DFT results

Compound  Symmetry  Functional  Result
Ta2Re2C3  R-3m, no. 166  DFT (r2SCAN)  enthalpy of formation -0.22 eV per atom
K3LiGe4  Pnma  DFT (r2SCAN)  theoretical density 2.79 g/cc; E_compound − E_competing phases 13 meV per atom; cohesive energy per atom 2.77 eV per atom